Computed values

Calculations on intermetallic Cu₅In in Cmmm, orthorhombic with r2SCAN yield a Re εr at 633 nm wavelength of -12 and an imaginary part of the dielectric constant at a wavelength of 633 nm of 3.0. Calculations on La2Rh5As2 in P4/mmm with r2SCAN yield an absorption cross section per particle volume (C_abs/V) for a small sphere immersed in water, 400 to 700 nm of 19 μm²/μm³ and an absorption cross section per particle volume (C_abs/V) for a small sphere immersed in water, 700 to 1350 nm of 4.3 μm²/μm³. With r2SCAN+rVV10 shifted to the HSE06 gap, we obtain for C4H10BaN8O6 in P-1 a refractive index at 589 nm in a direction 33° from the b axis of 1.53, a refractive index at 589 nm at 48° to the c axis of 1.78 and a refractive index at 589 nm at 44° to the c axis of 2.12. With r2SCAN, we obtain for intermetallic Sc₂Fe₃Cu in P6₃/mmc, hexagonal an unscreened plasma energy of the conduction electrons of 3.25 eV, a smallest eigenvalue of the unscreened plasma frequency tensor of 3.16 eV, a lowest plasmon energy of 14.03 eV, a plasmonic figure of merit −ε′/ε″ at 633 nm of 0.14, a fraction of incident sunlight absorbed by an opaque specimen of 39 % and a visible light transmittance of a 10 nm film of 25 %. Calculations on intermetallic Mn₂ZrAl in Fm3̄m, cubic with r2SCAN yield a DOS(EF) of 0.76 per eV per atom. With r2SCAN, we obtain for lanthanum scandium phosphide (La₃ScP₅) in P6₃/mcm, hexagonal an average imaginary part of the interband relative permittivity (800–2500 nm) of 9.9. Calculations on C₁₆H₂₀Fe₄MoN₄O₂₀ in I4̄2m, tetragonal with r2SCAN+rVV10 yield an electron effective mass of 23.00 mₑ. Calculations on Sr3V2S8 in R-3m with r2SCAN yield a V-site Vzz of -1.74 ×10²¹ V/m², a quadrupole asymmetry parameter for vanadium of 0.00, a magnitude of the V quadrupole coupling constant of 2.19 MHz and a highest V NQR frequency of 0.470 MHz.